Computed values

interstitial oxygen impurity at the [001]-axis Σ5 (310) symmetric tilt boundary in Cu3Au-type Al3Sc, 1.89 solutes per nm² of boundary / PBEsol + Landauer transport (remark: the same calculation in r2SCAN missed its lab check on pure metals' clean boundaries; may not be converged) / change in specific resistance relative to the clean grain boundary 0.22 fΩ m² / resistance-area product 1.98 fΩ m² / mean electron reflection probability 53.5 % / area-normalised Landauer conductance, G/A 0.2705 ×10¹⁵ S/m²
Sc- and Ta-codoped o-ZrO2 (Pca2₁), Sc at 3.12% and Ta at 3.12% of the cation sublattice, zero stress, single Zr30ScTaO64 SQS, lowest-energy unconstrained switching path found, 32 f.u. reversed / r2SCAN+rVV10 / transition-state volume per cation 33.79 Å^3 / calculated bandgap energy (at the transition state) 4.38 eV
CH3C(CH3)N on the Co/Si-terminated (100) surface of CoSi / rev-vdW-DF2 / adsorbate net charge from Bader charge analysis -0.72 e / ΔΦ_ads at an area of 1.17 nm² per adsorbate -0.76 eV / highest harmonic vibrational frequency of the adsorbate 3029 cm^-1
adsorbate-free Co(0001), surface Co atom (bonded to 9 Co, and to S of the adsorbate; level with the adsorbate-free surface's top heavy atom) beside reacted thiophene (rearranged), coverage 1.19 × 10¹⁴ cm⁻² / PBEsol ΔSCF on r2SCAN+rVV10 geometries (remark: its lab check passed, but had no case like this; other products may be lower; about the mean of a spin-split line) / ΔBE(Co 2p3/2) vs. the substrate peak -0.06 eV
gas-phase reaction Ni(CO)3(PF3) → Ni(CO)2(PF3) + CO / PBE0-D3(BJ) / r(Ni-C), leaving ligand, reactant geometry 1.799 Å / overall Wiberg-Mayer bond order between the leaving ligand and the rest of the complex 0.60 / relaxed force constant of the breaking bond 234 N/m / Bader charge of the leaving ligand in the reactant -0.12 e / vertical electronic dissociation energy (unrelaxed fragments) 174 kJ mol⁻¹
zirconium orthosilicate (ZrSiO4) [I41/amd, #141], As_Zr / DD-RSH-CAM / nearest-neighbour distance dNN of As (neighbour: O), charge +1 1.83 Å / distance of the As atom from the lattice site, charge +1 0.46 Å / nearest-neighbour distance dNN of As (neighbour: O), charge -1 1.91 Å / distance of the As atom from the lattice site, charge -1 0.34 Å
m-hafnia, Cu_i, 0 charge state, S = 1/2, symmetry close to C1 / DD-PBE0 on HSE06 geometries (remark: this charge is never the stable one) / spin population summed over all Cu atoms 0.26 electrons / spin population summed over all Hf atoms 0.38 electrons / spin population summed over all O atoms 0.36 electrons
gas-phase reaction GeH3(nPr) → GeH2 + C3H8 / ωB97M(2)//PBE0-D3(BJ) (remark: the same calculation in ωB97M-V missed its lab check) / ΔH^‡(298 K), single step 253.2 kJ mol⁻¹
amorphous SiO2 with one OH group to six Si (modelled as Si36O75H6), reaction Si-O + H2O → Si-OH + H-O of one molecule with one Si-O bond, at one 1.61 Å bond picked as typical, with the attacked Si bonded to 4 O, and the leaving O to 2 Si at an angle of 171° to the bond, in the product / r2SCAN+rVV10 (remark: the glass is a bond-switching model) / interatomic distance from the attacked Si center to the leaving-group O 3.18 Å / internuclear distance r between the attacked silicon and the oxygen of the attacking molecule 1.64 Å / distance of the transferred hydrogen atom from the molecule's oxygen atom 3.61 Å / distance d(O–H) between the leaving and transferred atoms 0.97 Å
reaction Ru(C2H5)Cp(CO)* → RuCp(CO)* + C2H5* on Ru(0001) / rev-vdW-DF2 / TS Ru···C distance (bond cleavage) 2.35 Å / ν_imag of the transition state (magnitude, slab frozen) 205 cm^-1 / Bader charge on the adsorbate in the transition state (net) -0.43 e / ZPE(TS) − ZPE(reactant state) -0.05 eV
La3InC [Pm-3m], r2SCAN structure / HSE06 + Boltzmann transport with a constant relaxation time (remark: the same calculation in r2SCAN missed its lab check on Hall coefficients for a constant mean free path) / ordinary RH (295 K, B → 0) 16.7 ×10⁻¹⁰ m³/C
the aqueous cleavage of the Si-N bond of Si(NH2)2F-NHSiH3 (a cluster model of silicon nitride) by HF2⁻, 2 further explicit waters, etchant at 1 mol/L, a second alternative to the lowest path found, associative path / ωB97M-V/C-PCM//B3LYP-D4 (remark: this method missed its lab check; ωB97M-V's Si-N barriers are far below those from measured etch rates) / free energy of activation ΔG_act (25 °C, max. rise from reactants or any prior minimum) 63.6 kJ mol⁻¹
slab model of the monoclinic ZrO2 (111) surface (P21/c, free-standing, 5 cation layers), with 4 adsorbed H2O per face in a 49 Å² surface unit cell / r2SCAN+rVV10 (remark: the same calculation in HSE06 missed its lab check; sensitive to the arrangement of H; the k-mesh can miss a band edge) / ionization energy from the bulk VBM averaged over both surfaces 6.41 eV
the gas-phase ion-pair formation e⁻ + RhOF2 → RhF2⁺ + O⁻ + e⁻ / ωB97M-V//ωB97X-D3(BJ) (remark: not checked against measurements; unsure, as CCSD(T) disagrees) / thermodynamic threshold energy at 0 K 12.10 eV
amorphous Si3N4 with surface densities of 4.3 NH2 and 4.3 NH per nm², reaction Mo(CO)6 → MoC6O6(NH2)* (in which the surface's Si-N bond parts, with what it took from the surface in brackets) at a full inhibitor layer of butyltrihydroxysilane (bound by Si(nBu)(OH)3 + NH2* → SiC4H11O3* + NH3; 3.4 per nm²), less one molecule per cell,, 1.16 nm² supercell / HSE06-D3(BJ)//r2SCAN+rVV10 (remark: not checked against measurements; its edge-sharing tetrahedra may be unusually reactive; one patch of a glass that a learned potential made; the reference layer relaxed to a lower form; the slab has a lower form) / ETS relative to the separated reactants 1.35 eV / transition-state energy relative to the adsorbed state 2.22 eV / change in transition-state energy due to the inhibitor (inhibited − uninhibited, most favorable site on each) 0.47 eV / adsorbed-product state energy with respect to the isolated reactants 0.29 eV
tungsten carbide (WC) [P-6m2, #187], Si diffusion by exchange with a vacancy, W-site species + V_W pair, chemical-potential range cut off by elemental precipitation or spontaneous vacancies, stability against other compounds not imposed / PBEsol on r2SCAN geometries (remark: the same calculation in r2SCAN missed its lab check; diffusion in real samples may be far faster) / Q with thermal equilibrium vacancies (W-rich limit) 9.56 eV / Q with thermal equilibrium vacancies (C-rich limit) 9.07 eV